DFT results

monoclinic Ga₂S₂Se₂Zn (space group C2) / r2SCAN meta-GGA / principal EFG component Vzz at the Zn site: -1.18 ×10²¹ V/m² / Zn quadrupolar asymmetry parameter ηQ: 0.42 / Zn quadrupolar coupling magnitude: 3.49 MHz / highest-frequency Zn NQR line: 1.01 MHz / principal EFG component Vzz at the Se site: -19.7 ×10²¹ V/m² / Se quadrupolar asymmetry parameter ηQ: 0.56
G-phase Co₁₆Si₇Ti₆ / r2SCAN meta-GGA / principal EFG component Vzz at the Ti site: 2.04 ×10²¹ V/m² / Ti quadrupolar asymmetry parameter ηQ: 0.00 / Ti quadrupolar coupling magnitude: 12.2 MHz / highest-frequency Ti NQR line: 2.61 MHz
monoclinic GeS₃Tl₂ (space group C2/m) / r2SCAN+rVV10 / principal EFG component Vzz at the Ge site: -6.52 ×10²¹ V/m² / Ge quadrupolar asymmetry parameter ηQ: 0.64 / Ge quadrupolar coupling magnitude: 30.9 MHz / highest-frequency Ge NQR line: 4.97 MHz
hexagonal As₂RhSc₂ (space group P6₃/mmc) / r2SCAN meta-GGA / principal EFG component Vzz at the Sc site: 0.87 ×10²¹ V/m² / Sc quadrupolar asymmetry parameter ηQ: 0.00 / Sc quadrupolar coupling magnitude: 4.63 MHz / highest-frequency Sc NQR line: 0.991 MHz / principal EFG component Vzz at the Rh site: 10.3 ×10²¹ V/m² / Rh quadrupolar asymmetry parameter ηQ: 0.00
monoclinic MnRh₄Zn₅ (space group C2/m) / r2SCAN meta-GGA / principal EFG component Vzz at the Mn site: 2.43 ×10²¹ V/m² / Mn quadrupolar asymmetry parameter ηQ: 0.27 / Mn quadrupolar coupling magnitude: 19.4 MHz / highest-frequency Mn NQR line: 5.73 MHz
tetragonal Ag₄GaZn₄ (space group I4/mmm) / r2SCAN meta-GGA / principal EFG component Vzz at the Ag site: 1.74 ×10²¹ V/m² / Ag quadrupolar asymmetry parameter ηQ: 0.90 / principal EFG component Vzz at the Zn site: 0.48 ×10²¹ V/m² / Zn quadrupolar asymmetry parameter ηQ: 0.05 / Zn quadrupolar coupling magnitude: 1.41 MHz / highest-frequency Zn NQR line: 0.423 MHz
orthorhombic Cl₄CsPdTl (space group Pmmm) / r2SCAN+rVV10 / principal EFG component Vzz at the Cs site: 3.58 ×10²¹ V/m² / Cs quadrupolar asymmetry parameter ηQ: 0.86 / Cs quadrupolar coupling magnitude: 0.297 MHz / highest-frequency Cs NQR line: 0.059 MHz / principal EFG component Vzz at the Tl site: -4.80 ×10²¹ V/m² / Tl quadrupolar asymmetry parameter ηQ: 0.57
tetragonal AgNi₂Y₂ (space group P4/mbm) / r2SCAN meta-GGA / principal EFG component Vzz at the Ag site: 9.47 ×10²¹ V/m² / Ag quadrupolar asymmetry parameter ηQ: 0.00
monoclinic GaI₄Tl (space group P2₁/c) / r2SCAN+rVV10 / principal EFG component Vzz at the Tl site: -3.14 ×10²¹ V/m² / Tl quadrupolar asymmetry parameter ηQ: 0.74 / principal EFG component Vzz at the Ga site: -0.74 ×10²¹ V/m² / Ga quadrupolar asymmetry parameter ηQ: 0.75 / Ga quadrupolar coupling magnitude: 3.05 MHz / highest-frequency Ga NQR line: 1.66 MHz
Pt2TiAl (space group C2/m) / r2SCAN meta-GGA / principal EFG component Vzz at the Ti site: -2.45 ×10²¹ V/m² / Ti quadrupolar asymmetry parameter ηQ: 0.20 / Ti quadrupolar coupling magnitude: 14.6 MHz / highest-frequency Ti NQR line: 3.12 MHz / principal EFG component Vzz at the Al site: -1.73 ×10²¹ V/m² / Al quadrupolar asymmetry parameter ηQ: 0.78
Li3TeS3Br (space group R3m) / r2SCAN meta-GGA / principal EFG component Vzz at the Li site: 0.046 ×10²¹ V/m² / Li quadrupolar asymmetry parameter ηQ: 0.57 / Li quadrupolar coupling magnitude: 0.045 MHz / highest-frequency Li NQR line: 0.024 MHz / principal EFG component Vzz at the Te site: -38.0 ×10²¹ V/m² / Te quadrupolar asymmetry parameter ηQ: 0.00
triclinic Al₄Au₆Ba (space group P1) / r2SCAN meta-GGA / principal EFG component Vzz at the Ba site: 3.89 ×10²¹ V/m² / Ba quadrupolar asymmetry parameter ηQ: 0.93 / Ba quadrupolar coupling magnitude: 22.2 MHz / highest-frequency Ba NQR line: 12.6 MHz